DFT results

r²SCAN run on SrO2 (I4/mmm), +2% uniaxial strain along [100], other dimensions held finished: computed E_gap = 3.41 eV
HSE run on Cr2Cu2SbS6 (C2/m), spins 120° spiral finished: computed E_gap = 0.00 eV